{"formula": "CoAg3", "sg": "P-6m2", "xc": "GGA-PBE", "electronic DOS in a window of about ±0.2 eV centered on the Fermi energy [states/eV per atom]": 0.758, "Fermi-surface average of vF [10⁵ m/s]": 4.197, "near-EF spin polarization [%]": -61.35, "largest local magnetic moment (spin contribution) [μB]": 1.929}
{"formula": "α-TiO", "sg": "C2/m", "xc": "DFT-LDA", "remark": "doubtful", "electronic DOS in a window of about ±0.2 eV centered on the Fermi energy [states/eV per atom]": 0.305}
{"formula": "Mn6NaZnN2", "sg": "P4/mmm", "xc": "DFT-LDA", "electronic DOS in a window of about ±0.2 eV centered on the Fermi energy [states/eV per atom]": 0.983, "near-EF spin polarization [%]": -10.93, "largest local magnetic moment (spin contribution) [μB]": 2.485}
{"formula": "LaZn2", "sg": "Imma", "case": "at a pressure of 6 GPa", "xc": "GGA-PBEsol", "electronic DOS in a window of about ±0.2 eV centered on the Fermi energy [states/eV per atom]": 0.606}
{"formula": "ordered Ta0.5Nb0.5N", "sg": "Pmm2", "xc": "DFT-LDA", "electronic DOS in a window of about ±0.2 eV centered on the Fermi energy [states/eV per atom]": 0.076, "isotropic shear modulus μ (Hill approximation) [GPa]": 249.7, "Young's modulus (Voigt–Reuss–Hill average) [GPa]": 610.4, "Poisson's ratio (Hill)": 0.223, "polycrystalline longitudinal sound velocity [km s⁻¹]": 7.658, "aggregate shear-wave velocity VS [km s⁻¹]": 4.574}
{"formula": "VSn2S3Se3", "sg": "P3m1", "case": "-2% biaxial strain parallel to (0001)", "xc": "DFT-LDA", "electronic DOS in a window of about ±0.2 eV centered on the Fermi energy [states/eV per atom]": 0.233, "near-EF spin polarization [%]": 53.58, "largest local magnetic moment (spin contribution) [μB]": 1.315}
{"formula": "AgCuNiSn", "sg": "Pmm2", "xc": "r2SCAN meta-GGA", "electronic DOS in a window of about ±0.2 eV centered on the Fermi energy [states/eV per atom]": 0.388}
{"formula": "TiPbCSn", "sg": "P3m1", "xc": "r2SCAN meta-GGA", "electronic DOS in a window of about ±0.2 eV centered on the Fermi energy [states/eV per atom]": 0.535, "near-EF spin polarization [%]": 45.46, "largest local magnetic moment (spin contribution) [μB]": 1.638}
{"formula": "alpha′-Ag3In", "sg": "Pm-3m", "case": "+0.8% biaxial strain in the (111) plane", "xc": "WC", "remark": "doubtful", "electronic DOS in a window of about ±0.2 eV centered on the Fermi energy [states/eV per atom]": 0.319}
{"formula": "ScVSiGe", "sg": "Pmc21", "case": "-2.4% biaxial strain parallel to (100), zero out-of-plane strain", "xc": "rVV10", "electronic DOS in a window of about ±0.2 eV centered on the Fermi energy [states/eV per atom]": 0.348}
{"formula": "CdI2-type PtSe2", "case": "+2% axial strain in the [0001] direction", "xc": "rev-vdW-DF2", "electronic DOS in a window of about ±0.2 eV centered on the Fermi energy [states/eV per atom]": 0.194, "Fermi-surface average of vF [10⁵ m/s]": 3.785, "E_strained − E_unstrained [meV/atom]": 0.695, "uniaxial tensile stress (negative in compression) [GPa]": 0.499}
{"formula": "In3CuSn2", "sg": "Immm", "case": "keeping the Ag3CuSn2 lattice", "xc": "GGA-PBEsol", "electronic DOS in a window of about ±0.2 eV centered on the Fermi energy [states/eV per atom]": 0.378}
{"formula": "Sn2C3Si3", "sg": "P3m1", "xc": "r2SCAN meta-GGA", "electronic DOS in a window of about ±0.2 eV centered on the Fermi energy [states/eV per atom]": 0.190}
{"formula": "BaNi2P2", "sg": "I4/mmm", "case": "-2% biaxial strain parallel to (001)", "xc": "GGA-PBE", "electronic DOS in a window of about ±0.2 eV centered on the Fermi energy [states/eV per atom]": 0.760, "E_strained − E_unstrained [meV/atom]": 5.333, "mean biaxial stress (tension positive) [GPa]": -1.929}
{"formula": "Sb2O3", "sg": "P42/mcm", "xc": "GGA-PBE", "remark": "doubtful", "electronic DOS in a window of about ±0.2 eV centered on the Fermi energy [states/eV per atom]": 0.092}
{"formula": "ordered NbSe1.5Te0.5", "sg": "P3m1", "case": "at a pressure of 4 GPa", "xc": "DFT-LDA", "electronic DOS in a window of about ±0.2 eV centered on the Fermi energy [states/eV per atom]": 0.983}
{"formula": "HNiO2", "sg": "Cmcm", "xc": "r2SCAN meta-GGA", "electronic DOS in a window of about ±0.2 eV centered on the Fermi energy [states/eV per atom]": 0.275}
{"formula": "ordered IrSi0.25Ge0.75", "sg": "Cm", "case": "keeping the Co4SiGe3 lattice", "xc": "GGA-PBE", "electronic DOS in a window of about ±0.2 eV centered on the Fermi energy [states/eV per atom]": 0.346}
{"formula": "ordered NiGe0.5Si0.5", "sg": "Pmc21", "case": "-1.5% biaxial strain parallel to (100)", "xc": "RPBE", "electronic DOS in a window of about ±0.2 eV centered on the Fermi energy [states/eV per atom]": 0.283}
{"formula": "WReS4", "case": "2D sheet, +2% uniaxial strain along the shortest lattice vector", "xc": "DFT-LDA", "electronic DOS in a window of about ±0.2 eV centered on the Fermi energy [states/eV per atom]": 0.538, "E_strained − E_unstrained [meV/atom]": 3.225, "uniaxial stress (tension positive) [N/m]": 1.736}
{"formula": "Ga5N2P2As", "sg": "R3m", "xc": "r2SCAN meta-GGA", "electronic DOS in a window of about ±0.2 eV centered on the Fermi energy [states/eV per atom]": 0.062}
{"formula": "ScRh", "sg": "Pm-3m", "case": "on the lattice of YRh", "xc": "r2SCAN meta-GGA", "electronic DOS in a window of about ±0.2 eV centered on the Fermi energy [states/eV per atom]": 0.480, "isotropic shear modulus μ (Hill approximation) [GPa]": 31.93, "Young's modulus (Voigt–Reuss–Hill average) [GPa]": 81.19, "elastic modulus C11 [GPa]": 115.5, "elastic modulus C12 [GPa]": 31.11, "elastic modulus C44 [GPa]": 26.47}
{"formula": "Ti2NbVN4", "sg": "R3m", "case": "+3% biaxial strain parallel to (10-10), zero out-of-plane strain", "xc": "GGA-PBEsol", "electronic DOS in a window of about ±0.2 eV centered on the Fermi energy [states/eV per atom]": 0.544, "E_strained − E_unstrained [meV/atom]": 36.25, "mean biaxial stress (tension positive) [GPa]": 19.38}
{"formula": "W3MoN4", "sg": "Pmm2", "case": "+1.6% biaxial strain in the (100) plane", "xc": "GGA-PBE", "electronic DOS in a window of about ±0.2 eV centered on the Fermi energy [states/eV per atom]": 0.530, "E_strained − E_unstrained [meV/atom]": 11.07, "mean biaxial stress (tension positive) [GPa]": 10.10}